Computed values

Within B3LYP-D4/C-PCM with no outer waters, aqueous [Ru(C10H12N2O8)(H2O)]⁻ (octahedral, doublet, ligand bound by 2 amine N and 3 carboxyl O; ligand, in any protonation state: ethylenediaminetetraacetate) is found to have a shortest bond length from Ru to the ligand's carboxyl O of 1.998 Å, a longest bond length from Ru to the ligand's carboxyl O of 2.049 Å, a shortest bond length from Ru to the ligand's amine N of 2.064 Å, a longest bond length from Ru to the ligand's amine N of 2.156 Å and a bond length from Ru to water of 2.139 Å.